Computed values

At the RPBE//rev-vdW-DF2 level, AlCl3* dissociation to AlCl2* and Cl* on the Al/Co-terminated CoAl(110) surface with 17.6 preadsorbed Co atoms per nm² (simulation cell of 0.91 nm² in the surface plane) (remark: may include the slab's own magnetism; no saddle was found on the path; further bonds break past the saddle) shows an apparent activation energy along the proposed path, relative to the reactant in the gas phase of -0.67 eV.
According to optB88-vdW//rev-vdW-DF2, the reaction HCl* → Cl* + H* on Si/Ti-terminated C54-TiSi2(131) (axes a < b < c) (remark: the same calculation in rev-vdW-DF2 missed its lab check; no saddle, as the path falls straight to the products; a reactant or product has no intact minimum) has an apparent activation energy along the proposed path, relative to the reactant in the gas phase of -0.16 eV.
According to RPBE//rev-vdW-DF2, the reaction AlCl3* → AlCl2* + Cl* on Al-terminated γ-TiAl(110) precovered with 3.7 CH3CH(CH3)O per nm² (simulation cell of 1.37 nm² in the surface plane) (remark: the layer rearranges into a higher form than its reference, and a lower one may exist; the search may have missed a lower arrangement of the layer; any barrier to entering the layer is left out; no saddle, as the path falls straight to the products) has an apparent activation energy along the proposed path, relative to the reactant in the gas phase of 0.67 eV.
At the r2SCAN+rVV10//rev-vdW-DF2 level, the reaction AlH3(N(CH3)3)* → AlH3* + N(CH3)3* on Al/Ir-terminated IrAl(110) precovered with 15.6 Ir per nm² (1.02 nm² cell) (remark: the same calculation in rev-vdW-DF2 missed its lab check on clean surfaces' barriers; no saddle, and the path may rise further) shows an apparent activation energy along the proposed path, relative to the reactant in the gas phase of -2.52 eV.
At the RPBE//rev-vdW-DF2 level, MoF5* → MoF4* + F* on Si-terminated tetragonal MoSi2(112) with 16.9 preadsorbed Si atoms/nm² (simulation cell of 1.24 nm² in the surface plane) (remark: the layer has a lower arrangement that the search missed; the surface itself rearranges; counts from the reactant's rearranged layer; no saddle, as the path falls straight to the products; the top lies below the separated reactants or products) shows an apparent activation energy along the proposed path, relative to the reactant in the gas phase of -0.95 eV.
According to r2SCAN+rVV10//rev-vdW-DF2, the reaction SiH3Cl* → SiH2Cl* + H* on Si-terminated NbSi2(10-12) precovered with 9.1 Cl per nm² (1.53 nm² cell) (remark: the same calculation in rev-vdW-DF2 missed its lab check on clean surfaces' barriers; the layer has a lower arrangement that the search missed; the surface itself rearranges; counts from the reactant's rearranged layer; the top may be too high, as its layer is in a higher form than the reactant's; the search may have missed a lower arrangement of the layer; may include a further rebuilding of the surface; the barrier may be far too high, as the top wasn't joined to the reactant; no saddle, as the path falls straight to the products) has an apparent activation energy along the proposed path, relative to the reactant in the gas phase of 0.20 eV.
At the optB88-vdW//rev-vdW-DF2 level, the reaction Al(CH3CH(CH2)CH3)3* → Al(CH3CH(CH2)CH3)2* + CH3CH(CH2)CH3* on Al-terminated θ-CuAl2(001) precovered with 1.1 iPr-amd per nm² (1.83 nm² cell, iPr-amd: N,N'-diisopropylacetamidinate) (remark: the same calculation in rev-vdW-DF2 missed its lab check on clean surfaces' barriers; the layer rearranges into a higher form than its reference, and a lower one may exist; the barrier may be far too high, as the top wasn't joined to the reactant; any barrier to entering the layer is left out; no saddle, as the path falls straight to the products) shows an apparent activation energy along the proposed path, relative to the reactant in the gas phase of -0.57 eV.
At the RPBE//rev-vdW-DF2 level, Zn(C2H5)Cl* dissociation to Zn(C2H5)* + Cl* at the (0001) surface of cobalt (remark: no saddle, as the path falls straight to the products; a reactant or product has no intact minimum) shows an apparent activation energy along the proposed path, relative to the reactant in the gas phase of 0.25 eV.
According to r2SCAN+rVV10//rev-vdW-DF2, the elementary step Si3H8* → SiH3SiH2* + SiH3* on CoSi(100) (Co/Si termination) precovered with 8.5 Cl per nm² (simulation cell of 1.17 nm² in the surface plane) (remark: the same calculation in rev-vdW-DF2 missed its lab check on clean surfaces' barriers; the surface itself rearranges; the energy of spin polarization is rev-vdW-DF2's; no saddle, and the path may rise further; the slab's lower magnetic state isn't used) has an apparent activation energy along the proposed path, relative to the reactant in the gas phase of 2.62 eV.
According to optB88-vdW//rev-vdW-DF2, *RhCl(CO)2 → *Rh(CO)2 + *Cl on Rh(211) predosed with chlorine to 5.6 atoms nm⁻² (simulation cell of 1.07 nm² in the surface plane) (remark: the same calculation in rev-vdW-DF2 missed its lab check on clean surfaces' barriers; any barrier to entering the layer is left out; no saddle, and the path may rise further) has an apparent activation energy along the proposed path, relative to the reactant in the gas phase of -2.78 eV.
According to RPBE//rev-vdW-DF2, the reaction SiH2I2* → SiHI2* + H* on Si-terminated MnP-type RhSi(011) (axes b < a < c) precovered with 8.8 Cl per nm² (1.58 nm² cell) (remark: any barrier to entering the layer is left out; no saddle, and the path may rise further) has an apparent activation energy along the proposed path, relative to the reactant in the gas phase of 1.95 eV.
According to r2SCAN+rVV10//rev-vdW-DF2, SiHF3* dissociation to SiF3* + H* at the (100) surface of iridium (remark: the same calculation in rev-vdW-DF2 missed its lab check; it probably has a faster way to split; no saddle was found on the path; a reactant or product has no intact minimum) has an apparent activation energy along the proposed path, relative to the reactant in the gas phase of -0.29 eV.
According to rev-vdW-DF2, the reaction Co(CO)4* → Co(CO)3* + CO* on Si-terminated CoSi2(111) precovered with 5.4 Co per nm² (1.12 nm² cell) (remark: this method missed its lab check on clean surfaces' barriers; the program warned about an electronic state; no saddle, as the path falls straight to the products) has an apparent activation energy along the proposed path, relative to the reactant in the gas phase of -3.34 eV.
At the rev-vdW-DF2 level, the reaction Al(CH3CH(CH2)CH3)I2* → AlI2* + CH3CH(CH2)CH3* on Al-terminated D023-ZrAl3(110) (remark: this method missed its lab check; no saddle, as the path falls straight to the products; a reactant or product has no intact minimum) shows an apparent activation energy along the proposed path, relative to the reactant in the gas phase of -2.09 eV.
According to rev-vdW-DF2, the elementary step Al(C2H5)3* + * → Al(C2H5)2* + C2H5* on Al-terminated Ni2Al3(10-11) (remark: this method missed its lab check; no saddle, as the path falls straight to the products; a reactant or product has no intact minimum) has an apparent activation energy along the proposed path, relative to the reactant in the gas phase of -1.51 eV.
At the RPBE//rev-vdW-DF2 level, the bond-breaking step O3* → O2* + oxygen adatom on ruthenium (0001) with a preadsorbed PF3 density of 2.9 nm⁻² (simulation cell of 1.02 nm² in the surface plane) (remark: no saddle was found on the path) shows an apparent activation energy along the proposed path, relative to the reactant in the gas phase of 0.02 eV.
At the RPBE//rev-vdW-DF2 level, the reaction Si2H6* → 2 SiH3* on Mo(110) precovered with 7.1 F per nm² (1.12 nm² cell) (remark: the layer rearranges into a higher form than its reference, and a lower one may exist; no saddle, and the path may rise further; the top lies below the separated reactants or products) shows an apparent activation energy along the proposed path, relative to the reactant in the gas phase of -1.83 eV.
According to r2SCAN+rVV10//rev-vdW-DF2, the dissociative step Si2H6* → 2 SiH3* on the Si-terminated TaSi2(10-12) slab precovered to 6.5 I nm⁻² (simulation cell of 1.53 nm² in the surface plane) (remark: the same calculation in rev-vdW-DF2 missed its lab check on clean surfaces' barriers; the surface itself rearranges; the layer rearranges into a higher form than its reference, and a lower one may exist; the search may have missed a lower arrangement of the layer; any barrier to entering the layer is left out; no saddle, and the path may rise further) has an apparent activation energy along the proposed path, relative to the reactant in the gas phase of 1.27 eV.